Crystal	Case	Functional	Remark	Result
Ti at the Σ9 symmetric tilt boundary with GB plane (114) and tilt axis [1-10] in bcc W	solute coverage of one atom per 0.85 nm²	DFT-PBEsol	only its sign in r2SCAN was checked against measurements	Rice-Wang change in work of separation per solute atom, solute at its most stable site on either fracture surface (negative if embrittling) -0.20 eV
magnesium at the Σ9 (114)[1-10] symmetric tilt grain boundary in fcc copper	solute coverage of one atom per 1.08 nm²	DFT-PBEsol	only its sign in r2SCAN was checked against measurements	solute-induced change in the work of separation per solute atom in the Rice-Wang model, solute staying where cleavage leaves it (negative = embrittling) -0.15 eV
Ru at the Rh/TaN coincidence phase boundary, (111) plane of Rh against the Ta-terminated (0001) plane of WC-type TaN	one impurity atom per 1.00 nm², near-coincidence match of 16:13 surface cells, in-plane rotation 13.9°, misfit accommodated by straining TaN 1.5% and 1.5%	DFT-PBEsol	the same calculation in r2SCAN missed its lab check; an idealized interface, with no sites tried inside the TaN; the conductor would break within itself first	solute-induced change in the work of separation per solute atom in the Rice-Wang model, solute on the Rh side after fracture (negative = embrittling) -0.16 eV
TiSi<sub>2</sub> (Strukturbericht C54), (131) twin boundary, Co on Ti site	area per solute 0.73 nm², axis convention a < b < c	DFT-PBEsol	not checked against measurements	Rice-Wang change in work of separation per solute atom, solute at its most stable site on either fracture surface (negative if embrittling) -0.93 eV
Ru_Ni substitution at the CSL Σ7 (321)[-111] symmetric tilt boundary in NiAl (CsCl structure)	solute coverage of one atom per 0.92 nm²	DFT-PBEsol	not checked against measurements	Rice-Wang change in work of separation per solute atom, solute at its most stable site on either fracture surface (negative if embrittling) 0.08 eV
Co substituting for Mo at the (211) twin boundary in C11b MoSi<sub>2</sub>	solute coverage of one atom per 0.85 nm²	RPBE	not checked against measurements	Rice-Wang change in work of separation per solute atom, solute at its most stable site on either fracture surface (negative if embrittling) -1.34 eV
Ag impurity at the (10-13) symmetric tilt boundary with [1-210] tilt axis in hexagonal close-packed Ru	solute coverage of one atom per 0.67 nm²	DFT (r2SCAN)	only its sign was checked against measurements; the host has moments that may be an artifact	solute-induced change in the work of separation per solute atom in the Rice-Wang model, solute staying where cleavage leaves it (negative = embrittling) -1.57 eV; change in the Griffith work of interfacial separation due to the solute (solute left at the site where cleavage finds it) -0.38 J m⁻²
S at the coincidence interface of Ru(0001) with O-terminated α-quartz SiO2(0001)	one solute atom per 0.82 nm², matched at 13:4 surface cells, rotated by 13.9°, SiO2 strained by -0.9% and -0.9%	RPBE	the same calculation in r2SCAN missed its lab check; an idealized interface, with no sites tried inside the SiO2; the fracture surfaces are metastable; the bare oxygen-rich face may have a lower form	solute-induced change in the work of separation per solute atom in the Rice-Wang model, solute on the Ru side after fracture (negative = embrittling) -2.11 eV
Ar-doped Σ3(110) twist grain boundary in bcc molybdenum	solute coverage of one atom per 0.84 nm²	RPBE	only its sign in r2SCAN was checked against measurements	solute-induced change in the work of separation per solute atom in the Rice-Wang model, solute staying where cleavage leaves it (negative = embrittling) -6.53 eV
O at the coincidence interface of Cu(111) with β-Si3N4(0001)	one solute atom per 0.50 nm², matched at 9:1 surface cells, rotated by 0°, Si3N4 strained by -0.3% and -0.3%	RPBE	the same calculation in r2SCAN missed its lab check; an idealized interface, with no sites tried inside the Si3N4; the fracture surfaces are metastable; the conductor would break within itself first; includes a transfer of charge that parted faces wouldn't have	Rice-Wang change in work of separation per solute atom, solute on the Si<sub>3</sub>N<sub>4</sub> fracture surface (negative if embrittling) 1.47 eV
Mo at the coincidence interface of Ir(111) with bcc Ta(110)	one solute atom per 0.77 nm², matched at 6:5 surface cells, rotated by 19.5°, Ta strained by 0.8% and -1.3%	DFT (r2SCAN)	this method missed its lab check; an idealized interface, with no sites tried inside the Ta; the conductor would break within itself first	solute-induced change in the work of separation per solute atom in the Rice-Wang model, solute on the Ta side after fracture (negative = embrittling) 2.29 eV; W<sub>sep</sub>(segregated) − W<sub>sep</sub>(clean), solute on the Ta free surface 0.48 J m⁻²
interfacial Zr in the Rh(111)/Ti-TiN(111) coincidence interface (Ti-terminated TiN)	one impurity atom per 1.00 nm², near-coincidence match of 16:13 surface cells, in-plane rotation 13.9°, misfit accommodated by straining TiN -0.4% and -0.4%	DFT-PBEsol	the same calculation in r2SCAN missed its lab check; an idealized interface, with no sites tried inside the TiN; the conductor would break within itself first	solute-induced change in the work of separation per solute atom in the Rice-Wang model, solute on the Rh side after fracture (negative = embrittling) -0.39 eV
Sn substituting for Al at the coincidence interface of Al-terminated θ-CuAl2(001) with two sheets of graphene	one solute atom per 1.08 nm², matched at 3:20 surface cells, rotated by 15°, graphene strained by 3.5% and -0.4%	r2SCAN+rVV10	the same calculation in r2SCAN missed its lab check; an idealized interface, with no sites tried inside the graphene	Rice-Wang change in work of separation per solute atom, solute on the CuAl<sub>2</sub> fracture surface (negative if embrittling) -0.06 eV; areal change in work of separation caused by the solute (negative if embrittling), solute on the CuAl<sub>2</sub> fracture surface -0.01 J m⁻²
interfacial F in the Mo(110)/two-layer graphene coincidence supercell	one solute atom in 1.12 nm², cells matched 16:22 at the surfaces, in-plane twist 6.2°, graphene strains -0.1% and -2.6%	rev-vdW-DF2	the same calculation in r2SCAN missed its lab check; an idealized interface, with no sites tried inside the graphene	Rice–Wang ΔW<sub>sep</sub> per solute atom (solute on the graphene fracture surface, < 0 if embrittling) 1.50 eV
Ru substituting for Al at the coincidence interface of Al-terminated θ-CuAl2(001) with Ti(0001)	1.08 nm² of interface per solute atom, supercell with 3:15 surface cells, rotation angle 15°, in-plane strains in Ti of 0.1% and -3.6%	RPBE	the same calculation in r2SCAN missed its lab check; an idealized interface, with no sites tried inside the Ti; the partner has distorted; the interface was relaxed in a higher electronic state; the conductor would break within itself first; the fracture surfaces are metastable	Rice-Wang change in work of separation per solute atom, solute on the CuAl<sub>2</sub> fracture surface (negative if embrittling) 0.73 eV
S solute atom at the [001] symmetric tilt Σ5 (210) grain boundary in face-centred cubic Au	solute coverage of one atom per 0.76 nm²	DFT-PBEsol	only its sign in r2SCAN was checked against measurements	solute-induced change in the work of separation per solute atom in the Rice-Wang model, solute staying where cleavage leaves it (negative = embrittling) -0.81 eV
C substituting for Si at the coincidence interface of Si-terminated NiSi2(111) with O-terminated α-quartz SiO2(0001)	one solute atom per 0.88 nm², matched at 7:4 surface cells, rotated by 19.1°, SiO2 strained by 2.4% and 2.4%	RPBE	the same calculation in r2SCAN missed its lab check; an idealized interface, with no sites tried inside the SiO2; the partner has distorted; may depend strongly on the coverage; the conductor would break within itself first; the bare oxygen-rich face may have a lower form	Rice-Wang change in work of separation per solute atom, solute on the NiSi<sub>2</sub> fracture surface (negative if embrittling) -0.46 eV
substitutional Co on Rh sites at the RhAl(110)/O-terminated α-quartz SiO<sub>2</sub>(0001) coincidence interface	one impurity atom per 1.25 nm², near-coincidence match of 10:6 surface cells, in-plane rotation 0°, misfit accommodated by straining SiO<sub>2</sub> 0.9% and -1.1%	RPBE	the same calculation in r2SCAN missed its lab check; an idealized interface, with no sites tried inside the SiO2; the partner has distorted; the conductor would break within itself first; the fracture surfaces are metastable; the bare oxygen-rich face may have a lower form	Rice-Wang change in work of separation per solute atom, solute on the RhAl fracture surface (negative if embrittling) 0.50 eV
Ti substituting for Al at the coincidence interface of Al3Sc(111) with Ti(0001)	one solute atom per 0.87 nm², matched at 1:4 surface cells, rotated by 0°, Ti strained by -1.6% and -1.6%	DFT (r2SCAN)	this method missed its lab check; an idealized interface, with no sites tried inside the Ti; the conductor would break within itself first	Rice-Wang change in work of separation per solute atom, solute on the Al<sub>3</sub>Sc fracture surface (negative if embrittling) 0.05 eV; areal change in work of separation caused by the solute (negative if embrittling), solute on the Al<sub>3</sub>Sc fracture surface 0.01 J m⁻²
interfacial F in the Al(111)/Ti-TiN(111) coincidence interface (Ti-terminated TiN)	one impurity atom per 0.90 nm², near-coincidence match of 13:12 surface cells, in-plane rotation 16.1°, misfit accommodated by straining TiN -1.7% and -1.7%	RPBE	the same calculation in r2SCAN missed its lab check; an idealized interface, with no sites tried inside the TiN; the conductor would break within itself first; the fracture surfaces are metastable	Rice-Wang change in work of separation per solute atom, solute on the TiN fracture surface (negative if embrittling) -2.01 eV
Sn_Al at the Σ3 (112)[1-10] STGB in CsCl-type IrAl	solute coverage of one atom per 0.88 nm²	DFT-PBEsol	not checked against measurements	Rice-Wang change in work of separation per solute atom, solute at its most stable site on either fracture surface (negative if embrittling) -2.15 eV
interfacial In in the Cu(111)/two-layer graphene coincidence supercell	one solute atom in 0.66 nm², cells matched 12:13 at the surfaces, in-plane twist 16.1°, graphene strains -1.5% and -1.5%	rev-vdW-DF2	the same calculation in r2SCAN missed its lab check; an idealized interface, with no sites tried inside the graphene	solute-induced change in the work of separation per solute atom in the Rice-Wang model, solute on the Cu side after fracture (negative = embrittling) -0.23 eV
nickel at the coincidence-lattice interface between Ru(0001) and the Ta-terminated (0001) face of WC-type TaN	one impurity atom per 1.01 nm², near-coincidence match of 16:13 surface cells, in-plane rotation 13.9°, misfit accommodated by straining TaN 2.2% and 2.2%	RPBE	the same calculation in r2SCAN missed its lab check; an idealized interface, with no sites tried inside the TaN; the conductor would break within itself first	Rice-Wang change in work of separation per solute atom, solute on the TaN fracture surface (negative if embrittling) -0.31 eV
Zr substituting for Al at the Σ5 (310)[001] symmetric tilt grain boundary in CsCl-type RhAl	one solute atom per 0.84 nm²	DFT-PBEsol	not checked against measurements	solute-induced change in the work of separation per solute atom in the Rice-Wang model, solute staying where cleavage leaves it (negative = embrittling) 0.20 eV